Computed values

orthorhombic Mg2SiO4 (100)/orthorhombic RbO (011) was studied in r2SCAN+rVV10 with HSE06 band edges, where its VBO (Mg2SiO4 − RbO) equals -2.35 eV and its CBO (Mg2SiO4 − RbO) equals 0.934 eV.